| compound | space group | case | functional | remark | result |
|---|---|---|---|---|---|
| Sc2IrAgAl4 | Pm | - | PBEsol | - | D(E) averaged from about 0.4 eV below to about 0.4 eV above E_F 0.456 states/eV per atom |
| rock-salt ThC | Fm-3m | O substituting for C, 1 in 16 | optPBE-vdW | - | D(E) averaged from about 0.4 eV below to about 0.4 eV above E_F 0.469 states/eV per atom |
| TiNbCN | I4_1md, #109 | - | r2SCAN | - | D(E) averaged from about 0.4 eV below to about 0.4 eV above E_F 0.331 states/eV per atom |
| Na2MnTiS4 | P2/m, #10 | Ag on the Mn site, 1 in 4 | PBEsol | - | D(E) averaged from about 0.4 eV below to about 0.4 eV above E_F 0.390 states/eV per atom; spin polarization around the Fermi energy 9.89 %; cell spin magnetic moment 4.526 μB; maximum local spin moment 3.849 μB |
| In3N2As | P3m1 | C substituting for N (site 1 of 2), 1 in 8 | PBEsol | - | D(E) averaged from about 0.4 eV below to about 0.4 eV above E_F 0.130 states/eV per atom |
| MgMnPd14 | P4/mmm, #123 | neutral Pd vacancy (site 4 of 5), 32-atom cell | PBEsol | - | D(E) averaged from about 0.4 eV below to about 0.4 eV above E_F 1.236 states/eV per atom; spin polarization around the Fermi energy 4.83 %; maximum local spin moment 3.950 μB |
| Pd5Au6 | C2/m, #12 | Pt on the Pd site (next to 6 Au and 6 Pd), 1 in 15 | PBEsol | - | D(E) averaged from about 0.4 eV below to about 0.4 eV above E_F 0.795 states/eV per atom |
| NaBa3Ta2O9 | P-3m1 | - | v2-sregTM | - | D(E) averaged from about 0.4 eV below to about 0.4 eV above E_F 0.642 states/eV per atom |
| SrYPb6 | Fm-3m, #225 | - | LDA | - | D(E) averaged from about 0.4 eV below to about 0.4 eV above E_F 0.479 states/eV per atom |
| TlCr3Se5 | P-1 | Mn substituting for Cr (site 3 of 4), 1 in 12 | PBEsol | - | D(E) averaged from about 0.4 eV below to about 0.4 eV above E_F 0.305 states/eV per atom; spin polarization around the Fermi energy 59.00 %; cell spin magnetic moment 36.94 μB; maximum local spin moment 3.655 μB |
| MoNi2Si3 | R3m, #160 | - | SCAN+rVV10 | - | D(E) averaged from about 0.4 eV below to about 0.4 eV above E_F 0.442 states/eV per atom |
| Hf3Ru2Ir | P4/mmm, #123 | neutral antisite Ru on the Ir sublattice, 24-atom cell | r2SCAN-L | - | D(E) averaged from about 0.4 eV below to about 0.4 eV above E_F 0.508 states/eV per atom |
| SrCa2ZnN | Pmmm | Na substituting for Sr, 1 in 6 | optB88-vdW | - | D(E) averaged from about 0.4 eV below to about 0.4 eV above E_F 0.686 states/eV per atom |
| La3Ru2 | R-3c, #167 | neutral Ar interstitial, 30-atom cell | optB88-vdW | doubtful: the cells may differ in a second way, such as a distortion that only some of them made, so their differences needn't come from the stated change | D(E) averaged from about 0.4 eV below to about 0.4 eV above E_F 0.617 states/eV per atom |
| V12Ga2NiPd | Fm-3, #202 | - | v2-sregTM | - | D(E) averaged from about 0.4 eV below to about 0.4 eV above E_F 1.252 states/eV per atom; spin polarization around the Fermi energy 6.87 %; maximum local spin moment 0.350 μB |
| In3PSb2 | P-3m1, #164 | - | EV93 | - | D(E) averaged from about 0.4 eV below to about 0.4 eV above E_F 0.470 states/eV per atom |
| Pd | Fm-3m | Zr substituting for Pd, 1 in 27 | MS-PBEl | - | D(E) averaged from about 0.4 eV below to about 0.4 eV above E_F 1.402 states/eV per atom |
| V2RhC | P63/mmc | neutral Rh-on-V antisite, 32-atom cell | HSE06 | - | D(E) averaged from about 0.4 eV below to about 0.4 eV above E_F 0.515 states/eV per atom |
| 211 MAX phase Ti2AlC | - | Si on the C site, 1 in 8 | HSE03 | - | D(E) averaged from about 0.4 eV below to about 0.4 eV above E_F 0.332 states/eV per atom |
| Sr2Pt2Sn | P-1, #2 | - | vdW-DF-C09 | - | D(E) averaged from about 0.4 eV below to about 0.4 eV above E_F 0.484 states/eV per atom |
| CaPtGe | Imm2, #44 | Zn on the Pt site, 1 in 8 | r2SCAN+SOC | - | D(E) averaged from about 0.4 eV below to about 0.4 eV above E_F 0.292 states/eV per atom |
| Ca8Pt16Al11GaSi4 | Imm2 | - | PBEsol | - | D(E) averaged from about 0.4 eV below to about 0.4 eV above E_F 0.462 states/eV per atom |
| Hf4PdCu | Cmmm, #65 | neutral antisite Pd on the Cu sublattice, 36-atom cell | PBEsol | - | D(E) averaged from about 0.4 eV below to about 0.4 eV above E_F 0.636 states/eV per atom |
| Hf6MnVN2 | Amm2, #38 | - | LDA | - | D(E) averaged from about 0.4 eV below to about 0.4 eV above E_F 1.074 states/eV per atom; spin polarization around the Fermi energy -10.23 %; maximum local spin moment 2.120 μB |